Calculated properties

Within MACE-MPA-0 (machine-learned potential), CaTaFe4 in F-43m (+1% biaxial strain in the (001) plane) is found to have a volume of 15 Å³ per atom. Al1 B1 P2 in P3m1, No. 156 (under biaxial strain of -1% in the (0001) plane) was studied in SCAN, where its mean electron mass equals 0.41 electron masses.